With PBE+D3(BJ), we obtain for a sheet of ZrSeTe in P3m1 (1L nanosheet) an energy of cleavage of 0.49 J/m^2. Calculations on a sheet of ZrSSe in P3m1 (1L nanosheet) with DFT-LDA yield an energy of cleavage of 0.26 J/m^2. With PBE+D3(BJ), we obtain for a sheet of BiSbSe2Te in P2/m (layer count 2) an energy of cleavage of 0.41 J/m^2. With PBE+D3(BJ), we obtain for a sheet of SnSSe in P63mc (layer count 2) an energy of cleavage of 0.36 J/m^2. With PET-MAD-S 1.6+D3(BJ) (machine-learned potential), we obtain for a sheet of WSSe in R3m (1L nanosheet) an energy of cleavage of 0.49 J/m^2. Calculations on a sheet of α-PbO in P4/nmm (3 layers) with rev-vdW-DF2 yield an energy of cleavage of 0.29 J/m^2. With rev-vdW-DF2, we obtain for a sheet of Ge4SSe3 in Pmc21 (2 layers) an energy of cleavage of 0.50 J/m^2. With PBE+D3(BJ), we obtain for a sheet of SnSb2Se2Te2 in R3m (1L nanosheet) an energy of cleavage of 0.48 J/m^2. With PBE+D3(BJ), we obtain for a sheet of ordered MoS1.5Se0.5 in C2/m (layer count 2) an energy of cleavage of 0.57 J/m^2. With DFT-LDA, we obtain for a sheet of 4H-CdI2 (1L nanosheet) an energy of cleavage of 0.13 J/m^2. Calculations on a sheet of WMoSe4 in C2/m (2 layers) with r²SCAN+D3(BJ) yield an energy of cleavage of 0.47 J/m^2. Calculations on a sheet of C in R-3m (3 layers) with rev-vdW-DF2 yield an energy of cleavage of 0.38 J/m^2. Calculations on a sheet of GeP in C2/m (1 layer) with PET-OMat-S+D3(BJ) (machine-learned potential) yield an energy of cleavage of 0.40 J/m^2. Calculations on a sheet of ordered GeS0.5Se0.5 in Pmc21 (layer count 2) with rev-vdW-DF2 (remark: doubtful) yield an energy of cleavage of 0.49 J/m^2. Calculations on a sheet of BO2N in Pmm2 (3 layers) with SevenNet-0+D3(BJ) (machine-learned potential) yield an energy of cleavage of 0.04 J/m^2. Calculations on a sheet of Cu2WS2Se2 in Fmm2 (1 layer) with MACE-MPA-0+D3(BJ) (machine-learned potential) yield an energy of cleavage of 0.49 J/m^2. With BLYP+D3(BJ), we obtain for a sheet of In2SeS in R3m (1 layer) an energy of cleavage of 0.57 J/m^2. Calculations on a sheet of YCl in R-3m (layer count 3) with DFT-LDA yield an energy of cleavage of 0.19 J/m^2. With PBE+D3(BJ), we obtain for a sheet of ordered SnS1.5Se0.5 in Pm (layer count 4) an energy of cleavage of 0.33 J/m^2. Calculations on a sheet of tetradymite-type Sb2SeTe2 (layer count 2) with PET-MAD-S 1.6+D3(BJ) (machine-learned potential) yield an energy of cleavage of 0.35 J/m^2. With PBE+D3(BJ), we obtain for a sheet of YBi2SbS6 in Cm (layer count 2) an energy of cleavage of 0.34 J/m^2. Calculations on a sheet of beta-InSe (1L nanosheet) with PBEsol+D3 yield an energy of cleavage of 0.40 J/m^2. With PBE+D3(BJ), we obtain for a sheet of ZrSnS2Se2 in Pm (3 layers) an energy of cleavage of 0.38 J/m^2. With PBE+D3(BJ), we obtain for a sheet of CdCl2-type MgCl2 (layer count 4) an energy of cleavage of 0.21 J/m^2. Calculations on a sheet of TaWSe4 in C2/m (1L nanosheet) with PBE+D3(BJ) yield an energy of cleavage of 0.61 J/m^2. Calculations on a sheet of Bi3SbTe6 in Cm (1L nanosheet) with PET-MAD-S 1.6+D3(BJ) (machine-learned potential) yield an energy of cleavage of 0.33 J/m^2. Calculations on a sheet of rhombohedral CrCl3 in R-3 (1L nanosheet) with vdW-DF-cx yield an energy of cleavage of 0.33 J/m^2. Calculations on a sheet of Bi2Te3 in R-3m (3 layers) with PET-OMat-S+D3(BJ) (machine-learned potential) yield an energy of cleavage of 0.42 J/m^2. With MACE-MPA-0+D3(BJ) (machine-learned potential), we obtain for a sheet of MoSeTe in P-3m1 (layer count 4) an energy of cleavage of 0.58 J/m^2. With DFT-LDA, we obtain for a sheet of WSTe in R3m (1 layer) an energy of cleavage of 0.43 J/m^2. With PBE+D3(BJ), we obtain for a sheet of YLuCl6 in C2 (1L nanosheet) an energy of cleavage of 0.16 J/m^2. Calculations on a sheet of YMoSe3 in P3m1 (1L nanosheet) with PBE+D3(BJ) yield an energy of cleavage of 0.52 J/m^2.